{"formula": "CH3F adsorbed on Al/Cu-terminated θ-CuAl2(101)", "xc": "optB88-vdW//rev-vdW-DF2", "remark": "the same calculation in rev-vdW-DF2 missed its lab check", "chemisorption or physisorption energy (negative if bound) [eV]": -0.26, "formation energy relative to CH4(g), HF(g) and H2(g) [eV]": 0.82}